Computed values

Compound; Case; Theory; Remark; ¹¹⁵In quadrupole coupling C_Q (eQV_zz/h) [MHz]; EFG tensor asymmetry
amorphous InGaZnO4; "In atom (with a share of the trapped electrons; neighbours O at 2.13, 2.15, 2.17 and 2.22 Å; nearest metal Ga at 2.74 Å; 5.53 Å from the defect) at interstitial H (charge -1; as a hydroxyl; nearest metals Ga at 2.5 Å, Ga at 2.7 Å, In at 2.7 Å, Zn at 2.7 Å and Ga at 2.8 Å)"; r²SCAN; "such values missed their lab check, which had only other elements; a learned potential made the glass; it may ionize in a larger cell; metals trap two of the electrons, and in HSE06 such forms are almost never as stable as charge +1; includes a lasting rearrangement of the glass"; 295; 0.20